Relaxed structures from a DFT study of CH3I adsorbed on Sc/Si-terminated ScSi(010) (axes c < a < b)

They can include metastable forms and reference structures, such as a clean host or a free molecule. Learned potentials proposed many of the starting structures, and made any amorphous part.

A slab (CH3ISc32Si32), relaxed in rev-vdW-DF2 with the first 32 atoms held:
69
Lattice="10.8048 0 0 -0.896 10.7675 0 0 0 25" pbc="T T F"
Sc 0.619 0.673 6
Sc 6.022 0.673 6
Sc 3.096 3.365 6
Sc 8.499 3.365 6
Sc 0.171 6.057 6
Sc 5.574 6.057 6
Sc 2.648 8.749 6
Sc 8.051 8.749 6
Si 3.321 0.673 6.562
Si 8.723 0.673 6.562
Si 0.395 3.365 6.562
Si 5.798 3.365 6.562
Si 2.873 6.057 6.562
Si 8.275 6.057 6.562
Si -0.053 8.749 6.562
Si 5.35 8.749 6.562
Si 4.559 2.019 8.182
Si 9.961 2.019 8.182
Si 1.634 4.711 8.182
Si 7.036 4.711 8.182
Si 4.111 7.403 8.182
Si 9.514 7.403 8.182
Si 1.186 10.095 8.182
Si 6.588 10.095 8.182
Sc 1.858 2.019 8.744
Sc 7.26 2.019 8.744
Sc 4.335 4.711 8.744
Sc 9.738 4.711 8.744
Sc 1.41 7.403 8.744
Sc 6.812 7.403 8.744
Sc 3.887 10.095 8.744
Sc 9.289 10.095 8.744
Sc 4.558 2.02 10.948
Sc 9.959 2.018 10.941
Sc 1.627 4.717 10.935
Sc 7.038 4.711 10.943
Sc 4.112 7.405 10.941
Sc 9.515 7.402 10.94
Sc 1.186 10.093 10.943
Sc 6.591 10.091 10.934
Si 1.848 2.011 11.489
Si 7.261 2.017 11.495
Si 4.342 4.721 11.489
Si 9.734 4.709 11.498
Si 1.411 7.406 11.498
Si 6.812 7.399 11.498
Si 3.889 10.094 11.495
Si 9.293 10.095 11.498
Si 6.042 0.654 13.125
Si 3.072 3.388 13.083
Si 0.624 0.674 13.165
Si 8.491 3.362 13.166
Si 0.167 6.061 13.16
Si 5.573 6.052 13.165
Si 8.055 8.745 13.158
Si 2.65 8.757 13.166
Sc 3.337 0.695 13.612
Sc 8.724 0.667 13.574
Sc 5.777 3.346 13.613
Sc 0.388 3.368 13.578
Sc 2.869 6.063 13.578
Sc 8.272 6.053 13.581
Sc 5.356 8.748 13.573
Sc -0.05 8.752 13.581
I 4.113 2.427 16.031
H 6.018 0.668 16.946
C 5.345 1.288 17.546
H 4.645 0.695 18.14
H 5.878 2.033 18.143

A slab (CH3ISc32Si32), relaxed in rev-vdW-DF2 with the first 32 atoms held:
69
Lattice="10.8048 0 0 -0.896 10.7675 0 0 0 25" pbc="T T F"
Sc 0.619 0.673 6
Sc 6.022 0.673 6
Sc 3.096 3.365 6
Sc 8.499 3.365 6
Sc 0.171 6.057 6
Sc 5.574 6.057 6
Sc 2.648 8.749 6
Sc 8.051 8.749 6
Si 3.321 0.673 6.562
Si 8.723 0.673 6.562
Si 0.395 3.365 6.562
Si 5.798 3.365 6.562
Si 2.873 6.057 6.562
Si 8.275 6.057 6.562
Si -0.053 8.749 6.562
Si 5.35 8.749 6.562
Si 4.559 2.019 8.182
Si 9.961 2.019 8.182
Si 1.634 4.711 8.182
Si 7.036 4.711 8.182
Si 4.111 7.403 8.182
Si 9.514 7.403 8.182
Si 1.186 10.095 8.182
Si 6.588 10.095 8.182
Sc 1.858 2.019 8.744
Sc 7.26 2.019 8.744
Sc 4.335 4.711 8.744
Sc 9.738 4.711 8.744
Sc 1.41 7.403 8.744
Sc 6.812 7.403 8.744
Sc 3.887 10.095 8.744
Sc 9.289 10.095 8.744
Sc 4.556 2.022 10.934
Sc 9.961 2.021 10.943
Sc 1.633 4.712 10.94
Sc 7.036 4.709 10.941
Sc 4.109 7.403 10.943
Sc 9.521 7.396 10.935
Sc 1.188 10.095 10.941
Sc 6.589 10.094 10.948
Si 1.854 2.019 11.498
Si 7.259 2.02 11.495
Si 4.335 4.715 11.498
Si 9.736 4.708 11.498
Si 1.413 7.405 11.498
Si 6.805 7.393 11.489
Si 3.886 10.096 11.495
Si 9.299 10.103 11.489
Si 6.001 0.692 13.125
Si 8.075 8.726 13.083
Si 0.614 0.672 13.165
Si 3.093 3.369 13.158
Si 8.497 3.357 13.166
Si 0.175 6.053 13.16
Si 5.575 6.062 13.165
Si 2.656 8.752 13.166
Sc 3.319 0.679 13.573
Sc 8.706 0.651 13.613
Sc 0.392 3.362 13.581
Sc 5.792 3.366 13.573
Sc 2.875 6.061 13.581
Sc 8.278 6.051 13.578
Sc -0.046 8.746 13.578
Sc 5.37 8.767 13.613
I 7.036 9.683 16.031
H 6.029 0.669 16.961
C 6.705 0.047 17.556
H 7.406 0.639 18.151
H 5.278 10.068 18.152

A slab (CH3ISc32Si32), relaxed in rev-vdW-DF2 with the first 32 atoms held:
69
Lattice="10.8048 0 0 -0.896 10.7675 0 0 0 25" pbc="T T F"
Sc 0.619 0.673 6
Sc 6.022 0.673 6
Sc 3.096 3.365 6
Sc 8.499 3.365 6
Sc 0.171 6.057 6
Sc 5.574 6.057 6
Sc 2.648 8.749 6
Sc 8.051 8.749 6
Si 3.321 0.673 6.562
Si 8.723 0.673 6.562
Si 0.395 3.365 6.562
Si 5.798 3.365 6.562
Si 2.873 6.057 6.562
Si 8.275 6.057 6.562
Si -0.053 8.749 6.562
Si 5.35 8.749 6.562
Si 4.559 2.019 8.182
Si 9.961 2.019 8.182
Si 1.634 4.711 8.182
Si 7.036 4.711 8.182
Si 4.111 7.403 8.182
Si 9.514 7.403 8.182
Si 1.186 10.095 8.182
Si 6.588 10.095 8.182
Sc 1.858 2.019 8.744
Sc 7.26 2.019 8.744
Sc 4.335 4.711 8.744
Sc 9.738 4.711 8.744
Sc 1.41 7.403 8.744
Sc 6.812 7.403 8.744
Sc 3.887 10.095 8.744
Sc 9.289 10.095 8.744
Sc 4.561 2.019 10.943
Sc 9.954 2.025 10.935
Sc 1.634 4.713 10.941
Sc 7.038 4.71 10.94
Sc 4.115 7.4 10.934
Sc 9.514 7.401 10.943
Sc 1.185 10.095 10.948
Sc 6.586 10.094 10.941
Si 1.865 2.029 11.489
Si 7.257 2.017 11.498
Si 4.335 4.707 11.498
Si 9.739 4.714 11.498
Si 1.412 7.402 11.495
Si 6.816 7.403 11.498
Si 3.888 10.093 11.495
Si 9.28 10.087 11.489
Si 0.595 0.696 13.083
Si 2.669 8.73 13.125
Si 6.014 0.67 13.166
Si 3.096 3.36 13.165
Si 8.495 3.369 13.16
Si 0.173 6.065 13.166
Si 5.577 6.053 13.158
Si 8.056 8.75 13.165
Sc 3.3 0.655 13.613
Sc 8.716 0.676 13.578
Sc 0.392 3.371 13.578
Sc 5.795 3.361 13.581
Sc 2.879 6.056 13.573
Sc 8.278 6.06 13.581
Sc 5.351 8.743 13.574
Sc -0.036 8.771 13.613
I 0.745 10.503 16.032
H 2.651 8.744 16.943
C 1.984 9.369 17.545
H 1.288 8.782 18.149
H 2.525 10.116 18.133

A slab (CH3ISc32Si32), relaxed in rev-vdW-DF2 with the first 32 atoms held:
69
Lattice="10.8048 0 0 -0.896 10.7675 0 0 0 25" pbc="T T F"
Sc 0.619 0.673 6
Sc 6.022 0.673 6
Sc 3.096 3.365 6
Sc 8.499 3.365 6
Sc 0.171 6.057 6
Sc 5.574 6.057 6
Sc 2.648 8.749 6
Sc 8.051 8.749 6
Si 3.321 0.673 6.562
Si 8.723 0.673 6.562
Si 0.395 3.365 6.562
Si 5.798 3.365 6.562
Si 2.873 6.057 6.562
Si 8.275 6.057 6.562
Si -0.053 8.749 6.562
Si 5.35 8.749 6.562
Si 4.559 2.019 8.182
Si 9.961 2.019 8.182
Si 1.634 4.711 8.182
Si 7.036 4.711 8.182
Si 4.111 7.403 8.182
Si 9.514 7.403 8.182
Si 1.186 10.095 8.182
Si 6.588 10.095 8.182
Sc 1.858 2.019 8.744
Sc 7.26 2.019 8.744
Sc 4.335 4.711 8.744
Sc 9.738 4.711 8.744
Sc 1.41 7.403 8.744
Sc 6.812 7.403 8.744
Sc 3.887 10.095 8.744
Sc 9.289 10.095 8.744
Sc 4.557 2.018 10.941
Sc 9.96 2.02 10.948
Sc 1.636 4.711 10.943
Sc 7.029 4.717 10.935
Sc 4.112 7.401 10.94
Sc 9.514 7.405 10.941
Sc 1.189 10.091 10.934
Sc 6.588 10.093 10.943
Si 1.859 2.017 11.496
Si 7.25 2.011 11.489
Si 4.332 4.709 11.498
Si 9.744 4.721 11.489
Si 1.41 7.399 11.498
Si 6.814 7.406 11.498
Si 3.891 10.095 11.498
Si 9.291 10.093 11.495
Si 0.639 0.654 13.125
Si 8.474 3.388 13.083
Si 6.027 0.674 13.165
Si 3.088 3.362 13.166
Si 0.17 6.051 13.165
Si 5.569 6.061 13.16
Si 2.652 8.745 13.158
Si 8.053 8.757 13.166
Sc 3.322 0.667 13.574
Sc 8.739 0.695 13.612
Sc 0.375 3.346 13.613
Sc 5.791 3.368 13.578
Sc 2.87 6.053 13.581
Sc 8.271 6.063 13.578
Sc -0.047 8.747 13.573
Sc 5.353 8.752 13.581
I 9.515 2.429 16.031
H 0.612 0.669 16.951
C -0.058 1.294 17.55
H 10.046 0.706 18.149
H 0.479 2.04 18.142

A slab (CH3ISc32Si32), relaxed in rev-vdW-DF2 with the first 32 atoms held:
69
Lattice="10.8048 0 0 -0.896 10.7675 0 0 0 25" pbc="T T F"
Sc 0.619 0.673 6
Sc 6.022 0.673 6
Sc 3.096 3.365 6
Sc 8.499 3.365 6
Sc 0.171 6.057 6
Sc 5.574 6.057 6
Sc 2.648 8.749 6
Sc 8.051 8.749 6
Si 3.321 0.673 6.562
Si 8.723 0.673 6.562
Si 0.395 3.365 6.562
Si 5.798 3.365 6.562
Si 2.873 6.057 6.562
Si 8.275 6.057 6.562
Si -0.053 8.749 6.562
Si 5.35 8.749 6.562
Si 4.559 2.019 8.182
Si 9.961 2.019 8.182
Si 1.634 4.711 8.182
Si 7.036 4.711 8.182
Si 4.111 7.403 8.182
Si 9.514 7.403 8.182
Si 1.186 10.095 8.182
Si 6.588 10.095 8.182
Sc 1.858 2.019 8.744
Sc 7.26 2.019 8.744
Sc 4.335 4.711 8.744
Sc 9.738 4.711 8.744
Sc 1.41 7.403 8.744
Sc 6.812 7.403 8.744
Sc 3.887 10.095 8.744
Sc 9.289 10.095 8.744
Sc 4.56 2.017 10.945
Sc 9.975 2.02 10.941
Sc 1.638 4.698 10.942
Sc 7.036 4.724 10.941
Sc 4.108 7.396 10.935
Sc 9.5 7.406 10.942
Sc 1.179 10.091 10.935
Sc 6.587 10.095 10.945
Si 1.868 2.007 11.51
Si 7.277 2.038 11.464
Si 4.336 4.707 11.504
Si 9.739 4.712 11.495
Si 1.402 7.394 11.477
Si 6.8 7.412 11.51
Si 3.881 10.088 11.504
Si 9.286 10.095 11.504
Si 6.051 0.705 13.082
Si 2.618 8.716 13.108
Si 0.632 0.668 13.168
Si 3.103 3.347 13.171
Si 8.501 3.367 13.154
Si 0.17 6.055 13.155
Si 5.568 6.069 13.168
Si 8.033 8.754 13.171
Sc 3.354 0.63 13.642
Sc 8.727 0.682 13.576
Sc 0.396 3.367 13.576
Sc 5.806 3.37 13.576
Sc 2.866 6.049 13.574
Sc 8.277 6.057 13.576
Sc -0.06 8.742 13.573
Sc 5.304 8.778 13.642
I 4.228 10.461 16.043
H 2.506 8.601 17.152
C 3.161 9.293 17.691
H 3.936 8.779 18.266
H 2.605 10.021 18.288
